Computed values

| compound | symmetry | theory | remark | bulk modulus [GPa] |
|---|---|---|---|---|
| Rh3Ni | I4/mmm | PET-OMat-S (machine-learned potential) | - | 235 |
| NiHf$_4$Si | P4/mcc, tetragonal | DFT-PBEsol | - | 144 |
| RbMgAgTe2 | I-4m2 | SOGGA | - | 24 |
| Co$_2$MgCa$_2$ | C2/m, monoclinic | MACE-MPA-0 (machine-learned potential) | doubtful: it relaxed to a cell whose proportions differ from the given one's by over 8% | 34 |
| La4GeP2 | Cmcm | DFT-PBEsol | - | 61 |
| In$_2$Ag$_2$Se$_3$S | Pc, monoclinic | MACE-MPA-0 (machine-learned potential) | - | 42 |
| Mg$_2$TeS | Cm, monoclinic | DFT (LDA) | - | 40 |
| Bi$_2$SnIn$_2$ | C2/m, monoclinic | MACE-MPA-0 (machine-learned potential) | doubtful | 40 |
| Ga2Se2Te | I41md | DFT-PBEsol | - | 23 |
| Sc4CSn2 | I4/mmm | DFT-PBEsol | - | 85 |
| Ni$_2$CoW$_2$Si$_4$ | Imm2, orthorhombic | PET-OMat-S (machine-learned potential) | - | 180 |
| Ga$_3$AlAg$_4$Te$_8$ | P1, triclinic | PET-OMat-S (machine-learned potential) | - | 32 |